Ag2 Cu1 S4 Si1 (#82) / PBEsol / formation energy: -0.4 eV/atom
Be1 Mg3 N2 O1 (#123) / MACE-MPA-0 (machine-learned potential) / formation energy: -1.4 eV/atom
Ba2Y2O5 (Ima2) / r2SCAN / formation energy: -3.4 eV/atom
As1 Bi1 Ca2 Mg1 (#36) / r2SCAN / formation energy: -1.1 eV/atom
Hf3Al5B (R32) / PET-OMat-S (machine-learned potential) / formation energy: -0.2 eV/atom
chalcopyrite GaAlP2 / PBEsol / formation energy: -0.5 eV/atom
Cu1 Ir1 Mg4 Sn2 (#187) / PBEsol / formation energy: -0.3 eV/atom
Ga5 Zr3 (#47) / PET-MAD-S 1.6 (machine-learned potential) / formation energy: -0.6 eV/atom